Calculated properties

r²SCAN (on a learned potential's structures, which DFT didn't relax again where its forces were small, with any size correction from that potential's own relaxations) predicts that Y2Ti2O7 (C2/m) (ion: O, by: vacancy, directions: 1) has a migration barrier for O by vacancies along the easiest path of 1.68 eV.